Computed values

At the PET-OMat-S (machine-learned potential) level, the (10-10) face of InBiO2 (space group #194) (11.6 Å thick film) shows a surface energy γ of 0.50 J/m².
At the LDA level, the (10-11) face of Mg8Ag6Sn (space group #148) (12.8 Å thick film) (remark: doubtful: it includes the strain energy of another functional's geometry) shows a surface energy γ of 1.07 J/m².
At the LDA level, the (010) face of HfAu5 (space group #65) (18.1 Å thick film) (remark: doubtful: it includes the strain energy of another functional's geometry) shows a surface energy γ of 1.28 J/m².
According to PBEsol, the (11-20) face of Ga3B2NP4 (space group #160) (5.2 Å thick film) has a surface energy γ of 0.98 J/m².
According to HSE06, the (110) face of Ca2PdAu (space group #225) (5.0 Å thick film) (remark: doubtful: it includes the strain energy of another functional's geometry) has a surface energy γ of 0.61 J/m².
At the HSE06 level, the (10-10) face of MgSc2B6 (space group #191) (18.6 Å thick film) (remark: doubtful: it includes the strain energy of another functional's geometry) shows a surface energy γ of 3.12 J/m².
At the EAM (force field) level, the (110) surface of Ti8Ta (space group I4/mmm) (6.1 Å film) shows a surface energy γ of 1.28 J/m².
At the PBEsol level, the (10-10) face of SrPtIn (space group #189) (13.1 Å thick film) shows a surface energy γ of 0.86 J/m².
At the r²SCAN level, the (101) surface of Nb5Se4 (space group I4/m) (12.9 Å film) shows a surface energy γ of 1.28 J/m².
According to r²SCAN, the (100) face of LaAg2Al2 (space group #129) (13.2 Å thick film) has a surface energy γ of 1.19 J/m².
At the vdW-DF-C09 level, the (110) face of HfPdCu (space group #123) (9.5 Å thick film) (remark: doubtful: it includes the strain energy of another functional's geometry) shows a surface energy γ of 2.10 J/m².
At the WC level, the (110) face of LaRhGe (space group #12) (8.2 Å thick film) (remark: doubtful: it includes the strain energy of another functional's geometry) shows a surface energy γ of 1.56 J/m².